Simulation summary

| Formula | Space group | Case | Functional | Remark | Result |
|---|---|---|---|---|---|
| TiPtSe3Te | P3m1 | Rh substituting for Pt, 1 in 4 | r2SCAN | - | D(E) averaged from about 0.4 eV below to about 0.4 eV above E_F 0.473 states/eV per atom |
| Pd6Pt2V | Fmmm | neutral vanadium-on-Pd antisite defect (next to 8 Pd, 3 Pt and 1 V), 27-atom supercell, referenced to the pure elements | PBEsol | - | energy of formation -0.91 eV |
| CaRuCoSi2 | I-4m2 | (100) surface, 10.0 Å film | WC | doubtful: it includes the strain energy of another functional's geometry | surface energy 2.16 J/m² |
| In2CoTi6 | P-62m | Pb_In, 1 out of 6 | LDA | doubtful: it includes the strain energy of another functional's geometry | substitution energy E_sub -0.05 eV |